r2SCAN predicts that Rh₂GdB₂C [I4/mmm] has a theoretical band gap of 0.00 eV.
PBE gives Ru₄ScLa [P3̄m1] a net magnetization of 0.00 μB per atom.
r²SCAN+rVV10 gives RhTeI [C2/m] a density ρ of 7.09 g/cm3, an energy above the convex hull of competing phases of -12 meV/atom and an atomization energy per atom of 3.68 eV per atom.
r2SCAN gives NiSi2 [Fm-3m] a density ρ of 4.89 g/cm3, an energy above the convex hull of competing phases of -30 meV/atom, an atomization energy per atom of 5.01 eV per atom and a DOS at the Fermi level of 0.27 per eV per atom. Measurements on it find a density of 4.83 g/cm³.
HSE06 gives Ca₃BN₃ [P4/mmm] a theoretical direct gap E_g^dir of 1.34 eV.
band alignment in G0W0 (on r²SCAN's bands) predicts that Cd₄Te₃S(010) [Pmm2] has a quasiparticle ionisation energy (IE) from G_0W_0 of 6.27 eV and a depth of the G0W0 conduction band minimum below the vacuum level at the most stable surface of 4.72 eV.
r2SCAN gives Ni₂ScEr₂ [C2/m] (no spin) a formation energy from the elements of -0.37 eV per atom.
r²SCAN with spin-orbit coupling, ΔSCF scaled to measurement gives ScBaKGe₂O₇ [P1̄] an E_abs(Pb²⁺, A band) of 5.01 eV.
r²SCAN+rVV10 predicts that BaIn2O4 [Pnma] has a net magnetization of 0.00 μB per atom.
r²SCAN+rVV10 predicts that NaSbClF₅ [P1] (remark: or more) has a hole effective mass in the heaviest direction of 50 m_e.
r²SCAN+rVV10 predicts that ZrSe3 [P21/m] has a formation energy from the elements of -1.24 eV per atom.
HSE06 gives antifluorite Na2S [Fm-3m] a theoretical band gap of 3.53 eV.
r2SCAN gives Si: the Si(001) surface with 3 P and 3 H added, and 2 Si removed, structure 47ea45 an energy relative to the initial configuration of -0.91 eV.
r2SCAN gives BiNaK₂Br₆ [P2₁/c] a cell volume per atom of 33.9 Å³/atom.
optB86b-vdW gives PbF₄ [I4₁/amd] a density ρ of 6.96 g/cm3 and an energy above the convex hull of competing phases of -164 meV/atom. As measured, PbF4 (I4/mmm) has a density of 6.7 g/cm³.
r2SCAN gives the (11-21) surface of HfIrSn [P-62m] an E_surf of 1.38 J/m^2.
r²SCAN+rVV10 gives Cd₅O₈H₆ [R3̄m] a formation energy from the elements of -1.12 eV per atom.
r2SCAN predicts that Mg₂Ca₃Li₂F₁₂ [I4₁/acd] has a theoretical direct gap E_g^dir of 8.03 eV.
r²SCAN+rVV10 gives Al₄Te₃S₃ [Cm] a density ρ of 3.54 g/cm3, an energy above the convex hull of competing phases of 16 meV/atom and an atomization energy per atom of 4.04 eV per atom.
r2SCAN predicts that Heusler TiRu₂Si(110) has a workfunction of 4.36 eV.
PBE gives Al₄Ba(112) [I4/mmm] a workfunction of 3.56 eV.
r2SCAN predicts that TaHf₂Se₂S₄(0001) [R3̄m] has a workfunction of 5.48 eV.
r2SCAN predicts that HeZr8C4 [R-3m] has a net magnetization of 0.00 μB per atom.
r²SCAN+rVV10 predicts that CrSrO₄(100) [I4₁/amd] has an IE (semilocal DFT) of 7.61 eV and a depth of the conduction band minimum below the vacuum level in semilocal DFT of 4.88 eV.
LDA gives the ZrN gate on 2.3-nm-thick HfO₂ and 0.7-nm-thick SiO₂ with 3 oxygen-plane and 4 contact-plane vacancies, a capping plane containing 1 Ti and 1 Zr, and a second plane containing 3 O a V_T of -0.0362 V, a decimal logarithm of the gate-oxide leakage current density of -4.54 A/cm², a metal gate EWF of 4.18 eV and an ideal work of adhesion of 6.43 J/m^2.
r2SCAN gives RhCa₂Si₃(202̄1) [P6/mmm] a workfunction of 3.83 eV.
r²SCAN+U gives FeAsO₄ [P1̄] a density ρ of 3.92 g/cm3 and an energy above the convex hull of competing phases of -33 meV/atom. In experiments on FeAsO4 (monoclinic, P21/c), the density is 4.32 g/cm³ (single crystal, specific gravity).
PBEsol gives WC on 2.2 nm HfO2 and 0.7 nm SiO2, oxygen plane with 3 C an ideal work of adhesion of 8.18 J/m^2.
learned potential, on a structure that it relaxed and DFT didn't gives GaIr₃(111) [Pm3̄m] a ΔE_ads of N* (MLFF energy, MLFF-optimised geometry) of -0.66 eV, a ΔE_ads of O* (MLFF energy, MLFF-optimised geometry) of 0.44 eV and a ΔE_ads(N*) − ΔE_ads(O*) (MLFF energies, MLFF-optimised structures) of -1.10 eV.
r²SCAN ΔSCF with a full core hole gives the Si–O–Si(O) dimer capped with chlorine on the left and hydrogen on the right, at a strain of +1.2% a ΔBE(O 1s) of -0.62 eV and a ΔBE(Si 2p, left atom) of 1.72 eV.
r2SCAN gives Al₃Mo [Immm] a density ρ of 4.91 g/cm3, an energy above the convex hull of competing phases of 44 meV/atom, an atomization energy per atom of 4.41 eV per atom and a DOS at the Fermi level of 0.33 per eV per atom.
r²SCAN predicts that SnSe, doped with 10^18.52 cm⁻³ K and 10^18.4 cm⁻³ Pb, grown at 300 °C with anion share 1 has a log₁₀(p/cm⁻³) of 19.38, an acceptor ionization energy of 0.00177 eV, a decimal logarithm of the solubility in atoms per cubic centimetre of 17.52 and a solute supersaturation Δμ of 0.116 eV.